First-principles data

Calculations on the gas-phase dissociative electron attachment e⁻ + AlMe3(PH3) → AlMe2(PH3) + CH3⁻ with B2GP-PLYP-D3(BJ)//ωB97X-D3(BJ) (remark: not checked against measurements) yield a thermochemical threshold at 0 K of 3.54 eV. Calculations on layered hexagonal (held flat) Al0.67Sc0.33N with Ga on 16.7% of the cation sites (clamped to the wurtzite phase's (0001) plane at -1% biaxial strain, one quasi-random Al24Sc16Ga8N48 cell) with r2SCAN+rVV10 yield an effective coordination of N atoms of 3.3 and an average bond length of N of 1.880 Å. Calculations on the vacancy-Li pair (V_Si–Li_i) in c-Si (total magnetic moment 2 μB for q = +1 and 3 μB for q = 0) with r²SCAN (remark: the spin is unsure; such values missed their lab check) yield an effective phonon energy at charge +1, +1/0 configuration coordinate of 14 meV, an energy released on relaxing charge state 0 from the equilibrium geometry of charge state +1 to its own of 0.14 eV, a Huang–Rhys S of the final charge state 0 after a vertical transition at the geometry of charge state +1 of 8.6, an effective phonon energy at charge 0, +1/0 configuration coordinate of 17 meV and a 0 K emission peak width (FWHM) for capture of a CBM electron by the +1 charge state of 0.09 eV. Calculations on TiSi2 [Fddd] (C54 structure, axes b < a < c, in biaxial tension in (001), equal strains in the plane, free along its normal) with r²SCAN yield an elastic strain energy per atom under a biaxial strain of 12% of 281.0 meV per atom, an elastic strain energy per atom under a biaxial strain of 14% of 357.0 meV per atom, an elastic strain energy per atom under a biaxial strain of 16% of 436.2 meV per atom, an elastic strain energy per atom under a biaxial strain of 18% of 517.1 meV per atom, an elastic strain energy per atom under a biaxial strain of 20% of 598.8 meV per atom and an elastic strain energy per atom under a biaxial strain of 22% of 680.2 meV per atom. With LC-ωPBE + transition-state theory with a kT/h prefactor, we obtain for a Ge dangling bond (backed by three Ge) near the interface of nitrided GeO2 on Ge(001) (0.9 Å into the Ge from interface 2, total charge 0, reaction: Ge• + H2 → Ge-H + H) (remark: one path at one site in one model; the released atom ends up bonded, not free; not checked against measurements) a log₁₀ of the forward reaction rate (s⁻¹) including zero-point energy at 125 °C of -3.8, a log₁₀ of the forward reaction rate (s⁻¹) including zero-point energy at 400 °C of 3.3, a zero-point-corrected log10 of the reverse reaction rate in s⁻¹ at 125 °C of 5.4 and a zero-point-corrected log10 of the reverse reaction rate in s⁻¹ at 400 °C of 8.7. Calculations on the reaction SiBr2Cl2* → SiBrCl2* + Br* on Si-terminated Mo5Si3(110) with rev-vdW-DF2 (remark: not checked against measurements) yield a reaction energy E_rxn, non-interacting separate adsorbates of -1.84 eV. Calculations on SiF2CH3 adsorbed on Si-terminated TaSi2(10-12) with rev-vdW-DF2 yield a sum of net atomic Bader charges over the adsorbate of -0.07 e, a work function shift on adsorption at 1 adsorbate per 1.53 nm² of -0.10 eV and a top harmonic vibrational frequency of the adsorbed species of 3032 cm⁻¹. With RPBE, we obtain for diffusion of the interstitial O along the Σ3 (111)[1-10] symmetric tilt grain boundary in CsCl-type NiAl (remark: not checked against measurements) a defect segregation energy with respect to bulk NiAl (negative = bound) of -1.20 eV.